solid Ni(hfac)2(thf)2, molecular solid, space group: P42/mnm, formula units per primitive cell: 2 by rev-vdW-DF2 → average Ni–O bond length 2.021 Å, shortest nonbonded C...C distance between molecules 3.42 Å, closest approach of fluorine and carbon atoms in different molecules 3.17 Å, shortest nonbonded H...H distance between molecules 2.39 Å
solid Ni(C4H11NO)(acac)2 (C4H11NO has SMILES CN(C)CCO), molecular solid, space group: P-1, formula units per primitive cell: 2 by rev-vdW-DF2 → average Ni–O bond length 2.039 Å, average Ni–N bond length 2.182 Å, closest approach of oxygen and hydrogen atoms in different molecules 1.67 Å, closest approach of carbon and hydrogen atoms in different molecules 2.57 Å, shortest nonbonded O...O distance between molecules 2.64 Å, closest approach of nickel and oxygen atoms in different molecules 3.99 Å